Computed values

HfO₂(1̄11) (monoclinic, hydroxylated, 2.3 terminal OH nm⁻² + 2.3 bridging OH nm⁻²), F atom (bonded to C, and to Hf of the surface) of intact adsorbed CHF3, adsorbed at an areal density of 0.76/nm² by r2SCAN ΔSCF on r2SCAN+rVV10 geometries (remark: not checked against measurements) => F 1s binding energy shift relative to F bonded to C in gas-phase CHF₃ -1.19 eV, F 1s initial-state shift vs. C-bound F in CHF₃(g) 0.69 eV, final-state effect on the F 1s core-electron binding energy shift from F bonded to C in gaseous CHF₃ -1.88 eV
clean (0001)-oriented α-Al₂O₃ surface, N atom (bonded to C and W) of intact adsorbed W(NtBu)2(NMe2)2, adsorbed at an areal density of 0.73/nm² by PBEsol ΔSCF on r2SCAN+rVV10 geometries (remark: not checked against measurements; less sure, as electrons probably drifted into a level that the hole pulls down) => core-level N 1s binding-energy shift (relative to N bonded to C and W in gaseous W(NtBu)2(NMe2)2) 1.27 eV